Computed values

Formula & Space group & Case & Theory & Remark & Result \\
\hline
wurtzite GaN & P63mc & Ti on Ga's site, charge 0, spin 1/2, about Cs symmetry, nucleus: N with 3 Ga at 1.93 to 1.96 Å and 1 Ti at 1.99 Å, 1.99 Å from the atom with the most spin & r2SCAN on HSE06 geometries & in a test radical the isotropic part was over 25% off the all-electron value & isotropic part of the nitrogen-14 hyperfine tensor -3.13 MHz; b(¹⁴N) in A∥ = a + 2b 0.29 MHz \\
beta-Si3N4 & P63/m & As at the Si position (AsSi), charge 0, spin 1/2, about Cs symmetry, nucleus: N with 2 Si at 1.73 Å and 1 As at 1.84 Å, 1.84 Å from the atom with the most spin & PBEsol on HSE06 geometries & this charge is never the stable one & isotropic part of the nitrogen-14 hyperfine tensor 32.3 MHz; b(¹⁴N) in A∥ = a + 2b 3.40 MHz; ¹⁴N nuclear quadrupole coupling constant -2.83 MHz; net spin within the atom's Voronoi cell 0.070 electrons \\
2H-AlN & - & vacant Al site (VAl), charge -1, spin 1, about Cs symmetry, nucleus: N with 4 Al at 1.88 to 1.90 Å, 2.91 Å from the atom with the most spin, mean of 2 alike & HSE06 & - & isotropic part of the nitrogen-14 hyperfine tensor 1.72 MHz; b(¹⁴N) in A∥ = a + 2b 1.05 MHz; ¹⁴N nuclear quadrupole coupling constant -0.06 MHz; net spin within the atom's Voronoi cell 0.035 electrons; site-projected net spin of s character (PAW sphere) 0.002 electrons; p contribution to the site's PAW-sphere spin magnetisation 0.026 electrons \\